formula, symmetry, system, theory, result
monoclinic NiV2S4, C2/m, -, DFT-PBEsol, DOS near EF (about ±0.2 eV) 0.784 states/eV per atom
monoclinic ordered Ta0.5Nb0.5MoAs2, Pm, (001) plane strained biaxially by -1.2%, DFT-PBEsol, DOS near EF (about ±0.2 eV) 0.572 states/eV per atom
orthorhombic RuTiO4, Cmmm, in the ZrTiO4 lattice, DFT-PBEsol, DOS near EF (about ±0.2 eV) 0.670 states/eV per atom; spin polarization near EF -13.48 %; maximum spin magnetic moment on a single atom 0.297 μ_B
La2CuAl, P4/mmm, -1.5% uniaxial strain along [001], DFT-r2SCAN, DOS near EF (about ±0.2 eV) 0.792 states/eV per atom; average electron speed at the Fermi level 3.466 10⁵ m/s
hexagonal TaSiC2, P63mc, -, DFT-PBE, DOS near EF (about ±0.2 eV) 0.357 states/eV per atom
orthorhombic NbCoCu, Imma, -, DFT-PBEsol, DOS near EF (about ±0.2 eV) 1.288 states/eV per atom; spin polarization near EF 5.18 %; maximum spin magnetic moment on a single atom 0.198 μ_B
rhombohedral ordered InP0.5Sb0.5, R3m, uniaxial [1-100] strain of +2.4%, DFT-PBE, DOS near EF (about ±0.2 eV) 0.060 states/eV per atom; energy difference ΔE with respect to the unstrained lattice 3.215 meV per atom; tension-positive uniaxial stress 1.395 GPa
tetragonal CoSbO4, I-4m2, "under biaxial strain of +1.6% in the (100) plane, other dimensions fixed", DFT-PBE, DOS near EF (about ±0.2 eV) 0.387 states/eV per atom; spin polarization near EF -52.61 %; energy difference ΔE with respect to the unstrained lattice 6.208 meV per atom; average in-plane stress (tensile positive) 5.287 GPa